Computed values

Calculations on TaCoMo (Imma) (1 + 1 superlattice) with PBEsol yield an average distance from Co to its 6 nearest neighbors of 2.485 Å.